Calculated properties

At the r²SCAN level, H interstitial in 5:1:6 (In:Ga:Zn) amorphous In-Ga-Zn oxide (sample-averaged, E$_{F}$ = CBM, ½H$_{2}$ reference) (remark: a learned potential made the glass; the activation energy is too high, to judge by measurements) shows an E$_{f}$ + E$_{m}$ (lowest formation energy, long-range migration barrier), q = +1 of -0.21 eV.